First-principles data

Formula	Space group	System	Method	Remark	Result
wurtzite GaN	P63mc	K on Ga's site, net spin 1 μB at charge +1 and 2 μB at charge 0	DD-r2SCAN	the spin is unsure; may be a broken-symmetry spin state; such values missed their lab check	E(q = +1, R_eq of q = 0) − E(q = +1, R_eq of q = +1) 0.65 eV; Huang–Rhys factor S for relaxation in charge state +1 from the geometry of charge state 0 18; effective mode energy in charge state +1, one-dimensional +1/0 configuration coordinate 32 meV; E(q = 0, R_eq of q = +1) − E(q = 0, R_eq of q = 0) 0.67 eV; Huang–Rhys factor S for relaxation in charge state 0 from the geometry of charge state +1 17; effective mode energy in charge state 0, one-dimensional +1/0 configuration coordinate 34 meV
gas-phase reaction MoOCl4 + B(OH)(OSiH3)2 → Mo(OB(OSiH3)2)(OH)Cl4	-	second reactant: a molecular model of boron's hydroxyl; surface modeled: silica	ωB97M-V//ωB97X-D3(BJ)	not checked against measurements	enthalpy of reaction at 298 K 66.6 kJ/mol; Gibbs free energy of the products relative to the reactants at 100 °C and 1 bar 133.1 kJ/mol; Gibbs free energy of the products relative to the reactants at 200 °C and 1 bar 151.9 kJ/mol; Gibbs free energy of the products relative to the reactants at 300 °C and 1 bar 170.6 kJ/mol; Gibbs free energy of the products relative to the reactants at 400 °C and 1 bar 189.2 kJ/mol
the gas-phase dissociative electron attachment e⁻ + 2-C4F8 → CF3CFCCF3 + F⁻	-	parent molecule: (E)-octafluoro-2-butene	PBE0-D3(BJ)//ωB97X-D3(BJ)	not checked against measurements	thermochemical reaction threshold ΔE(0 K) 1.74 eV
surface reaction Ru(CH2CHCHCH2)_ads → Ru(CH2CHCHCH)_ads + H_ads on single-crystal Ru(10-11)	-	-	harmonic transition-state theory on optB88-vdW//rev-vdW-DF2	the same calculation in rev-vdW-DF2 missed its lab check on barriers	log10(k_f/s⁻¹) at 200 °C 9.2; log10(k_f/s⁻¹) at 300 °C 9.8; log10(k_f/s⁻¹) at 400 °C 10.2; log10 of the backward rate constant in site⁻¹ s⁻¹ at 300 °C and unit coverages 7.3
CoSi2(111) (bare, Si-Co-Si termination)	-	N atom (bonded to 2 C, and to Si of the surface) of intact adsorbed pyridine, coverage 0.91 per nm²	r2SCAN+rVV10	-	N–C bond length 1.35 Å; N–Si bond length to the surface 1.92 Å; Δz above the uppermost heavy atom of the adsorbate-free surface 1.9 Å
single Ir adatom on W(110)-(2×1)-O with 0.5 ML of O in threefold hollow sites	-	-	r2SCAN+rVV10	this method missed its lab check on metal adatoms; one such structure, met by chance	free-atom-referenced adsorption energy once the atom has entered or restructured the surface -6.805 eV
two-atom system of uncharged Sr and Os in free space	-	lowest electronic state found, head-on collision, by centre-of-mass energy	scalar-relativistic MP2	not checked against measurements; lacks spin-orbit coupling, which matters here; far from CCSD(T), as second order isn't enough	closest-approach distance at 1 eV 1.877 Å; closest-approach distance at 3 eV 1.756 Å; closest-approach distance at 10 eV 1.598 Å; closest-approach distance at 30 eV 1.409 Å
α-cristobalite SiO2(101) with 4.9 single silanols per nm²	-	N atom (in C7H11NZr; bonded to 2 C and Zr; accepting an H bond from O) of the adsorbed product of the step O-Zr(C5H5)(NMe2)2* + H → O-Zr(C5H5)(NMe2)* + HNMe2 (earlier: ZrCp(NMe2)3 binds at O-H and loses NMe2 as HNMe2), coverage 0.61 per nm²	PBEsol ΔSCF on r2SCAN+rVV10 geometries	not checked against measurements; the product may have lower forms	N 1s binding energy shift with respect to N bound to 2 C and one Zr in gas-phase CpZr(NMe2)3 0.02 eV